Calculated properties

| Formula | System | Method | Core-level C 1s binding energy (from the vacuum level of the adsorbate-free surface, calibrated to one measured line) [eV] |
|---|---|---|---|
| clean Si(100)-p(2×2) with buckled dimers | C atom (bonded to H and 2 C, and to Si of the surface; one of 4 alike) of intact adsorbed benzene, coverage = 0.85/nm2 | r2SCAN ΔSCF on r2SCAN+rVV10 geometries | 289.27 |